K$_{2}$CuP (Cmcm), neutral Cu self-interstitial (Cu$_{\mathrm{i}}$), 32-atom simulation cell | PBEsol | calculated largest gap near E$_{F}$: 1.086 eV | calculated HOMO-LUMO gap: 0.000 eV
SrP (P$\bar{6}$2m) | HSE06 | calculated largest gap near E$_{F}$: 1.159 eV | calculated HOMO-LUMO gap: 1.159 eV
chalcopyrite AgAlS2 (I-42d), O substituting for S, 1 in 16 | HSE06 | calculated largest gap near E$_{F}$: 2.986 eV | calculated HOMO-LUMO gap: 2.986 eV [measured: undoped AgAlS2 (chalcopyrite, I-42d): band gap = 3.13 eV]
SrFe$_{2}$OSe$_{2}$ (Pmmn), substitutional Na impurity at the Sr site (Na$_{\mathrm{Sr}}$), substitution level 1/4 | HSE06 (remark: not the ground state) | calculated largest gap near E$_{F}$: 0.211 eV | calculated HOMO-LUMO gap: 0.000 eV | cell spin magnetic moment: 33 μ_B | max. atomic spin moment m$_{s}$: 3.632 μ_B
Sc$_{2}$SSe$_{2}$ (Immm), substitutional As impurity at the Se site (As$_{\mathrm{Se}}$), As doping level: 6.25% | HSE06 | calculated largest gap near E$_{F}$: 0.737 eV
HgGaSbTe (R3m), substitutional Se impurity at the Te site (Se$_{\mathrm{Te}}$), Se doping level: 25% | HSE06 | calculated largest gap near E$_{F}$: 0.253 eV | calculated HOMO-LUMO gap: 0.253 eV
Rb2Sr4Bi2O9F (P1), close pair | r2SCAN+D4 | calculated largest gap near E$_{F}$: 1.243 eV | calculated HOMO-LUMO gap: 1.243 eV
B$_{2}$PSb (R3m) | r2SCANh | calculated largest gap near E$_{F}$: 0.917 eV | calculated HOMO-LUMO gap: 0.917 eV